According to HSE06 hybrid DFT, a film, in (11-20) orientation, of SrGeF (film thickness ~8 Å, plane indexed on the ordered lattice, Sn replacing the outermost Ge atoms) has a theoretical band gap of 0.63 eV. At the HSE06 hybrid DFT level, a (0001)-oriented surface of TaSn2 (space group P6222) (4.9-Å-thick slab) shows a theoretical band gap of 0.00 eV. Experimentally, ScCo2 (MgCu2 type, Fd-3m) has a band gap of 0 eV (a metal, no gap). At the PBEsol+DMFT level, ScCo2 (space group P63/mmc) shows a theoretical band gap of 0.00 eV. At the MS0 level, Li2RaGeSe4 (space group I-42m) shows a theoretical band gap of 2.09 eV. At the HSE06 hybrid DFT level, Cu2AgInTiSe4 (space group P-42m) shows a theoretical band gap of 2.00 eV. In experiments on bulk Nb3In (Pm-3n), the band gap is 0 eV (a metal, no gap). According to HSE12s, a (110)-oriented surface of Nb3In (space group P4/mmm) (7.2-Å-thick slab) has a theoretical band gap of 0.00 eV. At the sX-LDA level, a (11-20)-oriented surface of InSbTe2 (space group R3m) (10.7-Å-thick slab) shows a theoretical band gap of 0.15 eV. According to HSE06 hybrid DFT, a (110)-oriented surface of MoNiCu2 (space group P4mm) (5.5-Å-thick slab) has a theoretical band gap of 0.00 eV. According to SOGGA11, Sr2GaGeN (space group P21/m) has a theoretical band gap of 0.18 eV. At the HSE06 hybrid DFT level, the (101) surface of Ru2ZnAl3 (space group P4/mmm) (11.7 Å film) shows a theoretical band gap of 0.00 eV. According to HSE06 hybrid DFT, a (001)-oriented surface of LaRuSn (space group C2/m) (19.9-Å-thick slab) has a theoretical band gap of 0.00 eV. At the HISS level, a (001)-oriented surface of molybdenum disilicide (space group Pnma) (4.2-Å-thick slab) shows a theoretical band gap of 0.00 eV. At the r2SCAN+D3(BJ) level, a free-standing 2D crystal of diphosphorus trisulfide (space group Pmn21) (1-layer-thick film) shows a theoretical band gap of 2.75 eV. According to HISS, TiV5Cr2 (space group I4/mmm) has a theoretical band gap of 0.00 eV. According to HSE06 hybrid DFT, a (010)-oriented surface of GaAl2AsSb2 (space group Cm) (4.2-Å-thick slab) has a theoretical band gap of 2.10 eV. According to HSE06 hybrid DFT, the (10-10) surface of Sc4Rh2AuCu (space group R-3m) (5.3 Å film) has a theoretical band gap of 0.00 eV.